Calculated properties

When Li₄SrCu₃F₁₂ in #204 is calculated with r2SCAN meta-GGA, the E_f is -2.75 eV/atom. When LaPt₂Sn₂ in #11 is calculated with r2SCAN meta-GGA, the C46 is -13.9 GPa. We ran r2SCAN+U on NiCr₃O₆ in #146 and found that its volume is 9.6 Å3/atom. When C6H2O2F4 in P21/c is calculated with r2SCAN+rVV10, the O quadrupolar coupling constant CQ (absolute value) is 9.78 MHz and the position of the highest-frequency peak in the oxygen NQR spectrum is 2.63 MHz. When Mn₅Rh₆Ga in #71 is calculated with r2SCAN meta-GGA, the gallium electric field gradient (Vzz) is -0.30 ×10²¹ V/m², the ηQ(Ga) is 0.47, the Ga quadrupolar coupling constant CQ (absolute value) is 1.22 MHz and the position of the highest-frequency peak in the gallium NQR spectrum is 0.633 MHz. We ran r2SCAN meta-GGA on MgZnGa₅ in #123 and found that its resistivity–mean free path product along the worst axis is 8.17 ×10⁻¹⁶ Ω m². When Y₂Al₃Ge₂ in #12 is calculated with r2SCAN meta-GGA, the C44 is 80.4 GPa, the C55 is 58.7 GPa, the C66 is 59.9 GPa, the C15 is 2.7 GPa, the C25 is 3.9 GPa and the C35 is 1.3 GPa. When Y₂ScAlS₆ in #146 is calculated with r2SCAN meta-GGA, the mh* (ab plane) is 1.7 mₑ and the mh* along c is 0.41 mₑ. We ran r2SCAN meta-GGA on Ga5Sn2 in C2/m and found that its bare Drude plasma energy is 7.21 eV, its lowest principal unscreened plasma frequency is 4.62 eV, its energy of the lowest plasmon mode is 13.62 eV, its −Re(ε)/Im(ε) at a wavelength of 633 nm is 0.80, its opaque-surface solar absorptance α_sol is 20 % and its luminous transmittance of a 10 nm thick film is 10 %. We ran r2SCAN+rVV10 on osmium(VII) oxide pentafluoride in #33 and found that its Curie point temperature is 3.7 K, its molecular-field ordering temperature is 5.2 K, its paramagnetic Curie temperature θp is 5.2 K, its magnon bandwidth W is 4.5 meV, its spin wave stiffness parameter Dsw is 9.1 meV Å² and its Aex is 0.04 pJ/m. We ran r2SCAN+rVV10 on K2PdCl4 in P4/mmm and found that its DOS effective mass md* of the conduction band is 1.5 mₑ, its 300 K effective density of conduction-band states NC is 4.8e+19 per cm³, its ΔE to next CB is 4.36 eV, its hole effective mass mp* is 2.9 mₑ, its hole density-of-states effective mass is 6.1 mₑ and its effective density of states in the valence band at 300 K is 3.8e+20 per cm³. We ran r2SCAN meta-GGA on Cs₂KLuF₆ in #87 and found that its Lu 4f orbital occupancy per atom is 14, its centre of gravity of the occupied Lu 4f states with respect to the top of the valence band is -0.26 eV, its F 2p orbital occupancy per atom is 5.7 and its centre of gravity of the occupied F 2p states with respect to the top of the valence band is -1.87 eV. We ran r2SCAN meta-GGA on Ni₃PtSi₄ in #6 and found that its imaginary part of the interband dielectric function at 0.5 eV is 40, its imaginary part of the interband dielectric function at 0.75 eV is 21, its imaginary part of the interband dielectric function at 1 eV is 15, its imaginary part of the interband dielectric function at 1.25 eV is 13, its imaginary part of the interband dielectric function at 1.5 eV is 15 and its imaginary part of the interband dielectric function at 2 eV is 18. When La₂MgCo₂ in #127 is calculated with r2SCAN meta-GGA, the Mg quadrupolar coupling constant CQ (absolute value) is 3.14 MHz, the position of the highest-frequency peak in the magnesium NQR spectrum is 0.942 MHz, the cobalt electric field gradient (Vzz) is 4.96 ×10²¹ V/m², the ηQ(Co) is 0.01, the Co quadrupolar coupling constant CQ (absolute value) is 50.3 MHz and the position of the highest-frequency peak in the cobalt NQR spectrum is 10.8 MHz. We ran r2SCAN meta-GGA on ordered CsCd₁.₅Zn₀.₅F₆ in #166 and found that its shortest Zn–F distance is 1.93 Å, its shortest Cd–F distance is 2.16 Å and its shortest Cs–F distance is 3.29 Å. We ran r2SCAN meta-GGA on Ba₂PtZn₆ in #164 and found that its Ba 5d partial density of states at the Fermi level per eV per Ba atom is 1.11, its Pt 5d partial density of states at the Fermi level per eV per Pt atom is 0.19 and its Zn 3d partial density of states at the Fermi level per eV per Zn atom is 0.007. When TiGeTe3 in Pnma is calculated with r2SCAN+rVV10, the occupied Te 5s band center relative to the Fermi level is -11.44 eV, the Te 5p orbital occupancy per atom is 4.3 and the occupied Te 5p band center relative to the Fermi level is -3.00 eV. We ran r2SCAN meta-GGA on La₈NiIr₅ in #82 and found that its La 5d partial density of states at the Fermi level per eV per La atom is 0.52, its La 4f partial density of states at the Fermi level per eV per La atom is 0.056, its Ni 3d partial density of states at the Fermi level per eV per Ni atom is 0.18 and its Ir 5d partial density of states at the Fermi level per eV per Ir atom is 0.18. When GdHAt₂ in #194 is calculated with r2SCAN+rVV10, the mh* (ab plane) is 1.1 mₑ and the mh* along c is 0.96 mₑ. When NaPd₂Ge₂ in #139 is calculated with r2SCAN meta-GGA, the volume is 18.5 Å3/atom. We ran r2SCAN+rVV10 on La₄Bi₃As in #65 and found that its ħω_p is 0.92 eV, its rms band velocity at the Fermi level is 3.76 ×10⁵ m/s, its electrical resistivity times electron MFP is 236 ×10⁻¹⁶ Ω m², its minimum plasma frequency is 0.85 eV, its maximum Drude plasma frequency is 1.01 eV and its electrical resistivity times electron mean free path (ρ·λ) for transport along the best axis is 198 ×10⁻¹⁶ Ω m². When Ti2Ta3B6 in Cmmm is calculated with r2SCAN meta-GGA, the density of states at the Fermi energy is 0.21 per eV per atom. We ran r2SCAN meta-GGA on Mn₂Fe₅Al in #139 and found that its Mn 3d orbital occupancy per atom is 5.6, its occupied Mn 3d band center relative to the Fermi level is -3.28 eV, its Fe 3d orbital occupancy per atom is 6.8, its occupied Fe 3d band center relative to the Fermi level is -2.69 eV, its Al 3p orbital occupancy per atom is 2.7 and its occupied Al 3p band center relative to the Fermi level is -3.87 eV. When SbAsF₈ in #11 is calculated with r2SCAN+rVV10, the average Sb Bader charge is 3.39 e, the average As Bader charge is 2.14 e and the average F Bader charge is -0.69 e. When RbIn₂NpI₆ in #146 is calculated with r2SCAN+rVV10, the spontaneous magnetization is 0.099 T. When Na3ScU2N6 in C2/m is calculated with r2SCAN shifted to the HSE06 gap, the index of refraction at 589 nm for light polarized perpendicular to the ab-plane is 2.27, the refractive index along the b axis at 589 nm is 2.88 and the refractive index na at 589 nm is 2.89. We ran r2SCAN meta-GGA on Sc₈Au₂C₃N₃ in #164 and found that its N 2p orbital occupancy per atom is 4.3 and its occupied N 2p band center relative to the Fermi level is -4.04 eV. We ran r2SCAN meta-GGA on Y₃Pd₂Zn in #123 and found that its modulus of rigidity is 33.2 GPa, its E is 88.0 GPa, its transverse contraction ratio is 0.33, its ρ is 6.93 g/cm^3, its hydrostatic bulk modulus is 84.1 GPa and its universal elastic anisotropy (AU) is 0.12. When Sr₂TaN₃ in #15 is calculated with r2SCAN meta-GGA, the hole eff. mass (39° from a) is 1.3 mₑ, the hole eff. mass (39° from ab-plane normal) is 3.9 mₑ and the effective hole mass parallel to b is 6.4 mₑ. We ran r2SCAN meta-GGA on YIr₃P₂ in #12 and found that its bare Drude plasma energy is 2.25 eV, its lowest principal unscreened plasma frequency is 1.35 eV, its energy of the lowest plasmon mode is 21.07 eV, its opaque-surface solar absorptance α_sol is 52 %, its luminous transmittance of a 10 nm thick film is 22 % and its width of the hyperbolic region is 0.00 eV. We ran r2SCAN+rVV10 on KTl2AsBr6 in R-3 and found that its mh* (ab plane) is 6.2 mₑ and its mh* along c is 2.3 mₑ. When C10H12Cl2N4O2Zn in P-1 is calculated with r2SCAN+rVV10, the N 2p orbital occupancy per atom is 3.9, the centre of gravity of the occupied N 2p states with respect to the top of the valence band is -5.03 eV, the H 1s orbital occupancy per atom is 0.6, the centre of gravity of the occupied H 1s states with respect to the top of the valence band is -5.91 eV, the Cl 3p orbital occupancy per atom is 5.7 and the centre of gravity of the occupied Cl 3p states with respect to the top of the valence band is -1.28 eV.